DFT results

1. ZrCuSi2 [P4/nmm], r2SCAN-optimized geometry: HSE06 + Boltzmann transport with a constant mean free path (remark: the same calculation in r2SCAN missed its lab check) apparent carrier density from the size of the mean Hall coefficient at 295 K 1.23 ×10²² cm⁻³, Hall mobility at 295 K per nm of mean free path 3.30 cm²/(V s)
2. Ca2Au2Pb [P4/mbm], r2SCAN-optimized geometry: PBEsol + Boltzmann transport with a constant mean free path (remark: the same calculation in r2SCAN missed its lab check; the mean Hall coefficient's sign depends on the scattering that is assumed) apparent carrier density from the size of the mean Hall coefficient at 295 K 24.0 ×10²² cm⁻³, Hall mobility at 295 K per nm of mean free path 0.162 cm²/(V s)
3. CsCl-type TiFe, r2SCAN-optimized geometry: r2SCAN + Boltzmann transport with a constant mean free path (remark: this method missed its lab check; the bands' parts of the mean Hall coefficient nearly cancel, so unequal scattering could change even its sign) apparent carrier density from the size of the mean Hall coefficient at 295 K 1.88 ×10²² cm⁻³, Hall mobility at 295 K per nm of mean free path 1.53 cm²/(V s)
4. Ca6Cu2Sn7 [C2/m], relaxed using the r2SCAN functional, b the shortest axis and a the longest: r2SCAN with spin–orbit coupling + Boltzmann transport with a constant mean free path (remark: the same calculation in r2SCAN missed its lab check; so anisotropic that a polycrystal's value can lie far from the mean) apparent carrier density from the size of the mean Hall coefficient at 295 K 0.570 ×10²² cm⁻³, Hall mobility at 295 K per nm of mean free path 3.48 cm²/(V s)
5. D023-ZrGa3 [I4/mmm], r2SCAN-optimized geometry: LAK + Boltzmann transport with a constant mean free path (remark: the same calculation in r2SCAN missed its lab check; so anisotropic that a polycrystal's value can lie far from the mean) apparent carrier density from the size of the mean Hall coefficient at 295 K 8.57 ×10²² cm⁻³, Hall mobility at 295 K per nm of mean free path 0.389 cm²/(V s)
6. LiTi3S6 [P-3m1], r2SCAN-optimized geometry: PBEsol + Boltzmann transport with a constant mean free path (remark: the same calculation in r2SCAN missed its lab check; without dispersion, so weakly bound layers or chains may lie too far apart; so anisotropic that a polycrystal's value can lie far from the mean; numerically unsure, as it hardly conducts in one direction) apparent carrier density from the size of the mean Hall coefficient at 295 K 0.773 ×10²² cm⁻³
7. MgAg2In [Fm-3m], r2SCAN-optimized geometry: HSE06 + Boltzmann transport with a constant mean free path (remark: the same calculation in r2SCAN missed its lab check; the lattice has imaginary phonons at 295 K in one or more functionals) apparent carrier density from the size of the mean Hall coefficient at 295 K 2.62 ×10²² cm⁻³, Hall mobility at 295 K per nm of mean free path 1.96 cm²/(V s)
8. V3Zn2N [P4_132], r2SCAN-optimized geometry: LAK + Boltzmann transport with a constant mean free path (remark: the same calculation in r2SCAN missed its lab check) apparent carrier density from the size of the mean Hall coefficient at 295 K 0.277 ×10²² cm⁻³, Hall mobility at 295 K per nm of mean free path 4.85 cm²/(V s)
9. CaGa4 [I4/mmm], r2SCAN-optimized geometry: PBEsol + Boltzmann transport with a constant mean free path (remark: the same calculation in r2SCAN missed its lab check; so anisotropic that a polycrystal's value can lie far from the mean) apparent carrier density from the size of the mean Hall coefficient at 295 K 3.33 ×10²² cm⁻³, Hall mobility at 295 K per nm of mean free path 0.906 cm²/(V s)
10. LaIrIn5 [P4/mmm], r2SCAN-optimized geometry: LAK + Boltzmann transport with a constant mean free path (remark: the same calculation in r2SCAN missed its lab check) apparent carrier density from the size of the mean Hall coefficient at 295 K 5.30 ×10²² cm⁻³, Hall mobility at 295 K per nm of mean free path 0.622 cm²/(V s)
11. orthorhombic WP2, r2SCAN-optimized geometry with lattice parameters a < c < b: PBEsol + Boltzmann transport with a constant mean free path (remark: the same calculation in r2SCAN missed its lab check; so anisotropic that a polycrystal's value can lie far from the mean) apparent carrier density from the size of the mean Hall coefficient at 295 K 0.948 ×10²² cm⁻³, Hall mobility at 295 K per nm of mean free path 1.66 cm²/(V s)
12. CaAu2Si2 [I4/mmm], r2SCAN-optimized geometry: PBEsol + Boltzmann transport with a constant mean free path (remark: the same calculation in r2SCAN missed its lab check) apparent carrier density from the size of the mean Hall coefficient at 295 K 23.7 ×10²² cm⁻³, Hall mobility at 295 K per nm of mean free path 0.177 cm²/(V s)
13. Chevrel phase LuMo6S8, r2SCAN-optimized geometry: LAK + Boltzmann transport with a constant mean free path (remark: the same calculation in r2SCAN missed its lab check; so anisotropic that a polycrystal's value can lie far from the mean) apparent carrier density from the size of the mean Hall coefficient at 295 K 0.385 ×10²² cm⁻³, Hall mobility at 295 K per nm of mean free path 3.40 cm²/(V s)
14. LiCu2Sn [P63/mmc], r2SCAN structure: r2SCAN with spin–orbit coupling + Boltzmann transport with a constant mean free path (remark: the same calculation in r2SCAN missed its lab check) apparent carrier density from the size of the mean Hall coefficient at 295 K 2.51 ×10²² cm⁻³, Hall mobility at 295 K per nm of mean free path 1.84 cm²/(V s)
15. Li2Ta3N5 [C2/m], r2SCAN structure, axes b < c < a: LAK + Boltzmann transport with a constant mean free path (remark: the same calculation in r2SCAN missed its lab check; so anisotropic that a polycrystal's value can lie far from the mean) apparent carrier density from the size of the mean Hall coefficient at 295 K 1.27 ×10²² cm⁻³, Hall mobility at 295 K per nm of mean free path 2.17 cm²/(V s)
16. beta-PdBi, relaxed using the r2SCAN functional, b the shortest axis and c the longest: r2SCAN + Boltzmann transport with a constant mean free path (remark: this method missed its lab check; the bands' parts of the mean Hall coefficient nearly cancel, so unequal scattering could change even its sign) apparent carrier density from the size of the mean Hall coefficient at 295 K 5.58 ×10²² cm⁻³, Hall mobility at 295 K per nm of mean free path 0.757 cm²/(V s)